{"formula": "cubic KLiNbO6Ta", "sg": "F-43m, cubic", "xc": "PBEsol", "CBM effective mass [m_e]": 0.39}